DFT results

When a Zn atom (neighbours O at 1.90, 2.01 and 2.06 Å; nearest metal Ga at 2.78 Å; 1.9 Å from the defect) at an O vacancy (charge +1; the missing O was bonded to 1 In and 3 Zn; nearest metals In at 1.6 Å, Zn at 1.9 Å, Zn at 2.3 Å, Zn at 2.4 Å and Ga at 3.6 Å) in non-crystalline InGaZnO4 formed by cooling at 270 kelvin per picosecond is calculated with HSE06 on r²SCAN geometries (remark: not checked against measurements; a learned potential made the glass; the isotropic part lacks core polarization; this form is never the stable one in HSE06), the contact hyperfine coupling to the Zn-67 nucleus is 140 MHz, the smallest-magnitude ⁶⁷Zn A-tensor principal component is 132 MHz, the principal ⁶⁷Zn HFCC (middle in magnitude) is 134 MHz and the ⁶⁷Zn hyperfine principal value (largest in magnitude) is 153 MHz.